Simulation summary

[r²SCAN molecular dynamics] reconstructed bare β-Si₃N₄(0001), one impact of a neutral 50 eV Ar atom, normal incidence, aimed 0.1 Å from the highest atom (N), path passing 0.10 Å from N at the top and 1.47 Å from Si 0.6 Å below the top, slab at 0 K, depth below the host's highest atom (negative above) (remark: the slab is thin for this impact; one trajectory, not a mean): depth z of the projectile 39 fs into the simulation = 0.49 Å, depth z of the projectile 92.3 fs into the simulation = 1.25 Å, depth z of the projectile 137 fs into the simulation = 0.44 Å, depth z of the projectile 185.2 fs into the simulation = -1.36 Å, depth z of the projectile 216.2 fs into the simulation = -2.63 Å
[LAK on r²SCAN geometries] amorphous In-Zn oxide (In:Zn = 5:1), O atom (bonded to 3 In; 3.09 Å from the defect) at an O vacancy (charge +2; the missing O was bonded to 3 In; nearest metals In at 2.3 Å, In at 2.4 Å, In at 2.4 Å, In at 3.2 Å and In at 3.5 Å) (remark: such values missed their lab check; a learned potential made the glass): ¹⁷O quadrupole coupling C_Q (eQV_zz/h) = 4.39 MHz
[r²SCAN+rVV10//rev-vdW-DF2] SiH₂I₂* scission to SiHI₂* + H* on Si-terminated IrSi (011) (axis convention b < a < c) precovered by 5.1 F nm⁻², in-plane cell area 1.57 nm² (remark: not checked against measurements; it may split as it lands): ΔE of reaction with adsorbates at infinite separation = -2.02 eV
[HSE06 on r²SCAN geometries] cubic gallium phosphide (No. 216), Si on Ga's site at the Ga core of the Lomer edge dislocation, Burgers vector 1/2⟨110⟩, line along ⟨110⟩, glide plane (001), core structure: 5/7 ring, one defect per 15.4 Å of line (remark: not checked against measurements; the crystal between the cell's cores is strongly sheared): stable q (core site, E_F − E_V = E_g/2) = 1 e, lowest-formation-energy charge state in the bulk crystal, E_F at midgap = 1 e
[DFT (r2SCAN)] amorphous In-Ga-Zn oxide (In:Ga:Zn = 3:1:2), O atom (bonded to 1 In, 1 Ga and 1 Zn; 3.62 Å from the defect) at an O vacancy (charge +2; the missing O was bonded to 2 In and 1 Zn; nearest metals Zn at 2.2 Å, In at 2.3 Å, In at 2.4 Å, Zn at 2.7 Å and In at 3.0 Å) (remark: such values missed their lab check; a learned potential made the glass; includes a lasting rearrangement of the glass): ¹⁷O quadrupole coupling C_Q (eQV_zz/h) = 5.20 MHz, EFG asymmetry parameter η = 0.27
[DFT (r2SCAN)] cubic gold (No. 225), free-standing 1.19 nm thick (111) film, 5 atomic layers thick, top surface covered by an ordered chlorine overlayer at 6.8 atoms nm⁻², T = 300 K, current ∥ [12̄1] (remark: not checked against measurements; the adsorbed atoms are so close that they probably repel and overlap): ballistic Landauer conductance per width = 11.4 G₀/nm, ballistic conductance per unit cross-sectional area = 0.742 ×10¹⁵ S/m², ballistic G/A as a fraction of the bulk value = 0.857, bulk-normalized conductivity (CRTA, same τ as bulk) = 0.670, fraction of the adsorbate-free film's ballistic conductance along the same lattice direction = 0.861
[rev-vdW-DF2] reaction Al(CH3CH(CH2)CH3)2(CH3O)* → Al(CH3CH(CH2)CH3)(CH3O)* + CH3CH(CH2)CH3* on Al-terminated D023-ZrAl3(110) (remark: this method puts whole depositions too far uphill): ΔE of reaction with adsorbates at infinite separation = -0.21 eV
[r²SCAN molecular dynamics] initially bare TiN(100), then modified (added H: 5.6 per nm²), recoil ejection of TiH from the surface, kick along the outward normal to the group TiH as a whole with ligands that it shared with its neighbours, which has 4 Ti-N and 3 H-Ti bonds to the surface and whose Ti lies 2.37 Å below the highest atom, 0.71 nm² cell at 0 K, one trajectory after a recoil of 9.044 eV: restoring force on the TiH group at t = 8.8 fs = 2.84 eV/Å, restoring force on the TiH group at t = 19.3 fs = 2.02 eV/Å, restoring force on the TiH group at t = 29.8 fs = 4.13 eV/Å, restoring force on the TiH group at t = 41.78 fs = 2.48 eV/Å, restoring force on the TiH group at t = 57.89 fs = 2.72 eV/Å, restoring force on the TiH group at t = 77.25 fs = 1.14 eV/Å